Formula & Symmetry & Method & Compression modulus [GPa] & lab value \\
\hline
K$_{2}$RuONBr$_{5}$ & #62 & r2SCAN+rVV10 & 18 & - \\
K3MnO3 & P21/c & r2SCAN+U & 42 & - \\
Y$_{16}$CrSe$_{15}$S$_{16}$ & #8 & r2SCAN & 63 & - \\
calcium metasilicate-walstromite & - & r2SCAN & 83 & CaSiO3 (perovskite, Pm-3m): bulk modulus = 236 GPa (X-ray diffraction compression) \\
SrSbF$_{5}$ & #57 & r2SCAN+rVV10 & 46 & - \\
CoNi3Ge4 & P21/m & r2SCAN & 157 & - \\
Li2Pb2S3 & R-3m & r2SCAN+rVV10 & 53 & - \\
Co3RuGa4 & Pmmm & r2SCAN & 179 & - \\
ThFe$_{2}$Si$_{2}$ & #139 & r2SCAN & 126 & - \\
SrGe$_{3}$ & #139 & r2SCAN & 50 & - \\
Sc8Ni2Ru & C2/m & r2SCAN & 83 & - \\
rock-salt scandium monosulfide & #225 & PBEsol & 111 & - \\